{"compound": "hydroxylated (101) face of α-cristobalite SiO2 with 4.9 OH nm⁻² present as single silanols", "system": "band of the torsion of OH bonded to Si (mixed with the bend of OH bonded to Hf; one mode per cell) at the reacting site after the step O-Hf(C5H5)(OH)2* + H2O → O-Hf(OH)3* + CpH (earlier: HfCp(NMe2)3 binds at O-H and loses NMe2 as HNMe2, then H2O replaces the grafted group's NMe2 with OH, releasing HNMe2 (twice)), A_cell = 1.6 nm²", "method": "GGA-PBEsol", "remark": "such values missed their lab check in r2SCAN+rVV10; the product may have lower forms", "ω_harm [1/cm]": 980}